DFT results

[r2SCAN] monoclinic MnO48Rh8Sr7Te8 in C2, monoclinic (remark: the magnetic order is undecided): net spin moment = 0.0 Bohr magnetons per atom
[r2SCAN] triclinic NiO48Ru15Y16 in P-1, triclinic: bulk modulus K = 202 GPa
[r2SCANh] hexagonal Au2Bi3 in P6_3/mmc, hexagonal: V/N = 27 Å³ per atom
[G0W0 from r2SCAN, with the vacuum from r2SCAN] (010) monoclinic B2H10N2 surface in Pc, monoclinic: G0W0 electron affinity = -1.33 eV, ionisation potential of the most stable crystal face from one-shot GW = 8.34 eV
[r2SCAN+rVV10] rhombohedral CaF6Pd in R-3, rhombohedral: net spin moment = 0.0 Bohr magnetons per atom
[r2SCAN+rVV10] trigonal CHf6O in P-31c, trigonal: V/N = 18 Å³ per atom
[PBEsol] Zr6CoAs2 in P-62m: net spin moment = 0.0 Bohr magnetons per atom
[r2SCANh] monoclinic Cu12O16OsP3 in Cm, monoclinic: mass per unit volume = 5.81 g/cm³, E_hull (compound itself excluded from the hull) = 157 meV atom⁻¹